AgTi (P4/nmm, No. 129), (100) face, 4.3 Å thin film
functional: optB86b-vdW
work function φ: 4.09 eV

AlMoTi$_2$ (Fm$\bar{3}$m, No. 225), (110) face, 6.7 Å thin film
functional: LDA
work function φ: 4.73 eV

titanium(IV) sulfide (P$\bar{3}$m1, No. 164), isolated sheet, 3 ML
functional: optB88-vdW
work function φ: 5.89 eV

CoMn (P$\bar{6}$m2, No. 187), (11$\bar{2}$0) face, 4.9 Å thin film
functional: PBEsol
remark: doubtful
work function φ: 4.28 eV

CuCo$_3$ (I4/mmm, No. 139), (100) face, 5.2 Å thin film
functional: PBEsol
work function φ: 4.84 eV

Ni$_2$HfSb (P6$_3$/mmc, No. 194), (10$\bar{1}$0) face, 3.7 Å thin film
functional: PBE
work function φ: 3.76 eV

NiCo$_2$Si$_6$ (Immm, No. 71), (100) face, 5.7 Å thin film
functional: PBEsol
work function φ: 4.80 eV

ZrHfSe$_4$ (R$\bar{3}$m, No. 166), (11$\bar{2}$0) face, 7.4 Å thin film
functional: PBE
work function φ: 4.70 eV

PdCo$_6$ (C2/m, No. 12), (100) face, 11.7 Å thin film
functional: PW91
work function φ: 4.05 eV

epsilon-SnAg$_3$ (Pmmn, No. 59), (100) face, 9.8 Å thin film
functional: PBE
work function φ: 4.38 eV

Ti$_2$ZrN$_3$ (Immm, No. 71), (001) face, 4.6 Å thin film
functional: LDA
work function φ: 3.90 eV

Au$_4$ZrLu (C2/m, No. 12), (100) face, 17.8 Å thin film
functional: PBE
work function φ: 4.81 eV

ReW$_2$S$_6$ (Cm, No. 8), isolated sheet, 2 ML
functional: optB88-vdW
work function φ: 4.01 eV

FeNi (P$\bar{6}$m2, No. 187), (11$\bar{2}$0) face, 3.7 Å thin film
functional: RPBE
work function φ: 3.73 eV

ZrHfN$_2$ (P$\bar{6}$m2, No. 187), (11$\bar{2}$0) face, 7.8 Å thin film
functional: LDA
work function φ: 4.06 eV

VAuZn2 (P4/mmm), (110) surface, 7.7 Å film
functional: PBE
work function φ: 4.44 eV